Simulation summary

- TaNb2W4Cu in R-3m: DFT-LDA near-Fermi-level density of states (DOS, window half-width ≈ 0.2 eV) 0.569 states/eV per atom
- BrPdS in C2/m, monoclinic: rev-vdW-DF2 (remark: doubtful) electron effective mass m* 0.59 m_0
- MoNbSe4 in P-3m1, trigonal, -2% uniaxial strain parallel to [11-20]: rev-vdW-DF2 volume per atom 21 Å³/atom
- In3LiP2Te2 in P-4m2, tetragonal: GGA-PBEsol ρ_calc 4.869 g/cm3, mean nearest-neighbour distance 2.612 Å, lattice parameter a 4.276 Å, c lattice constant 12.47 Å, mean distance d_avg of the 4 nearest atoms from the Li site 2.688 Å
- H6MgSr2 in P-3m1, trigonal: DFT-LDA (remark: doubtful) electron effective mass m* 0.39 m_0
- Al6CoNbW in P2, monoclinic: r2SCAN meta-GGA volume per atom 15 Å³/atom
- CsMnVF6 in P-31m: r2SCAN meta-GGA ΔHf -3.1 eV per atom
- Co4MnPt in P2/m, monoclinic, under uniaxial strain of +4.5% in the [100] direction, other dimensions fixed: GGA-PBEsol near-Fermi-level density of states (DOS, window half-width ≈ 0.2 eV) 0.940 states/eV per atom, spin polarization near EF -48.10 %, highest spin moment of any atom 2.952 Bohr magnetons, stress along the uniaxial loading direction (positive for tension) 15.45 GPa
- Nb4O5 in P42/nmc, tetragonal, +2.4% isotropic strain within the (100) plane: r2SCAN meta-GGA near-Fermi-level density of states (DOS, window half-width ≈ 0.4 eV) 0.344 states/eV per atom, ⟨σ∥⟩ (tension positive) 8.844 GPa
- InLa2MgNi in P4/mmm, tetragonal, shear strain of +4.5% between the [110] and [001] directions: HSE06 hybrid DFT near-Fermi-level density of states (DOS, window half-width ≈ 0.2 eV) 0.620 states/eV per atom, strain energy 4.416 meV atom⁻¹, shear stress σs 1.099 GPa
- N10Ta3V3 in Amm2, orthorhombic: TM (remark: doubtful) electron effective mass m* 0.61 m_0
- L21 Co2GeMn: r2SCAN meta-GGA lattice parameter a 5.686 Å, ρ_calc 8.866 g/cm3, mean nearest-neighbour distance 2.462 Å [experimental value: a = 5.74 Å (L2_1 Heusler)]